Computed values

DFT-r2SCAN predicts that a N-on-O substitution (site 3 of 3) in Ir3O8Ru (C2/m) (12.5% N) has a density of states within about 0.4 eV of the Fermi level of 0.419 states/eV per atom.
DFT-PBEsol gives a neutral S vacancy in NiS (P42/mmc) (32-atom cell, S-rich) a formation energy of 2.7 eV.
DFT-PBEsol predicts that CdMg4O6Zn (P-3m1) has a lattice constant a of 3.039 Å and a lattice constant c of 15.03 Å.
DFT-PBE predicts that CuInSSe (Cc) has a bulk modulus of 58 GPa.
DFT-HSE06 gives a neutral Te vacancy in a sheet of PtSSe2SnTe (36-atom cell) (remark: doubtful) an ionization potential of 5.5 eV.
rev-vdW-DF2 predicts that a free-standing 2D crystal of BiFeSbTe4 (R3m) (2 layers) has a net magnetic moment of 0.5 μB per atom.
DFT-PBE gives CoLi2P2V (P-4m2) a lattice constant a of 3.691 Å, a lattice constant c of 6.211 Å, a density of 3.645 g/cm³, a mean distance to the nearest neighbour of 2.420 Å and a mean distance from V to its 4 nearest neighbours of 2.330 Å.
DFT (LDA) gives Co4AlFe3 (Im-3m) a largest spin moment on one atom of 2.518 μB and an energy of mixing from CoFe and CoAl in the Pm-3m structure of 13.79 meV/atom.
DFT-PBE gives a (001)-oriented surface of O2V(R) (5.7 Å film) a surface energy of 1.0 J/m².
DFT-r2SCAN predicts that a (010)-oriented surface of Ga6TiW (C2/m) (5.7 Å film) has a work function of 4.4 eV.
DFT-PBE predicts that a neutral I interstitial in CsCl-type CsI (Pm-3m) (32-atom cell) (remark: doubtful) has a net spin moment of the cell of 1 μB.
optB88-vdW predicts that a free-standing 2D crystal of Sb2SnTe4 (R-3m) (1 layer) has an ionization potential of 5.2 eV.